Calculated properties

At the rev-vdW-DF2 level, the band of the bend of CH bonded to two C and Ru (mixed with the C-C stretch of CH bonded to two C and Ru; the 2nd highest in wavenumber of 5 such; 2 modes per cell) at the reacting site after the step O-H* + Ru(EtCp)2 → O-Ru(EtCp)* + EtCpH on hydroxylated α-Al2O3(0001), with 15.3 bridging OH per nm² (1.4 nm² cell) (remark: not checked against measurements; the product may have lower forms) shows an IR intensity per cell from the dynamic dipole normal to the surface of 2.5 km/mol.
According to rev-vdW-DF2, the band of the bend of OH bonded to Si (the lower in wavenumber of 2 such; 2 modes per cell) at the reacting site after the step O-H* + SiMe3(OEt) → O-SiMe2(OEt)* + CH4 on a-SiO2 surface at a coverage of 4.1 OH/nm² (simulation cell of 1.5 nm²) (remark: not checked against measurements; one small patch, and a learned potential made the glass; the product may have lower forms) has an IR intensity per cell from the dynamic dipole normal to the surface of 130 km/mol.